DFT results

[evGW0 from r2SCAN] layered hexagonal MgMoN2: evGW0 direct band gap = 2.31 eV
[evGW0 from r2SCAN] Rb3AuGe4 in Pmmn: evGW0 direct band gap = 1.84 eV